First-principles data

MgB2GeO6 in R-3; DFT-PBEsol; long-wavelength refractive index (mean over directions) 1.837; birefringence (extraordinary less ordinary index) -0.146
ZnMoO4 (zinc molybdate) in P21/c; DFT-r2SCAN; long-wavelength refractive index (mean over directions) 1.521
CaSeO4 (calcium selenate) in I41/amd; DFT-PBEsol; long-wavelength refractive index (mean over directions) 1.747; birefringence (extraordinary less ordinary index) 0.108
Al3PAs2 in P3m1; DFT-PBEsol; long-wavelength refractive index (mean over directions) 3.018; birefringence (extraordinary less ordinary index) -0.002
ordered AlP0.6As0.4 in Imm2; DFT-PBEsol; long-wavelength refractive index (mean over directions) 2.969
KAg3Se2 in P-3m1; DFT-PBEsol; long-wavelength refractive index (mean over directions) 2.458
MgZn2S2Se in P3m1; DFT-PBEsol; long-wavelength refractive index (mean over directions) 2.394
YCN2F in Cmcm; DFT-PBEsol; long-wavelength refractive index (mean over directions) 2.060
YLuGe2O7 in C2; DFT-r2SCAN; long-wavelength refractive index (mean over directions) 1.822
SrCaNI in P-6m2; DFT-PBEsol; long-wavelength refractive index (mean over directions) 2.413; birefringence (extraordinary less ordinary index) 0.003
Cu3TaS3Se in R3m; DFT-PBEsol; long-wavelength refractive index (mean over directions) 2.599; birefringence (extraordinary less ordinary index) 0.009
NaCaSeCl in R3m; DFT-PBEsol; long-wavelength refractive index (mean over directions) 1.975; birefringence (extraordinary less ordinary index) -0.128